Simulation summary

Compound & Space group & System & measured & Functional & Remark & Computed smallest direct gap [eV] \\
\hline
As2O3 & C2 & - & As2O3 (monoclinic, P21/c): band gap = 4.0 eV & HSE06+D3 & - & 5.170 \\
Cd₅S₂Se₃ & I4̄m2, no. 119 & (100) surface, 8.5 Å film & - & r2SCAN+D3(BJ) & - & 1.843 \\
TlCdInBr₆ & - & slab model of the (112̄0) surface, about 10 Å thick, with I for the outermost Br & - & HISS+SOC & - & 3.603 \\
TlCNS & Pbcm & (010) surface, 16.7 Å film & - & HSE06 & - & 3.178 \\
Rb2PoCl6 & I4/m & - & - & LDA (VWN) & - & 3.485 \\
K2NaI3 & Immm & (100) surface, 4.8 Å film & - & HSE06 & - & 4.753 \\
BSe & R-3m & sheet, 1 layer & - & HSE12 & - & 4.676 \\
Tl2TiO3 & Pnma & - & - & HSE06 & doubtful: the cells may differ in a second way, such as a distortion that only some of them made, so their differences needn't come from the stated change & 2.214 \\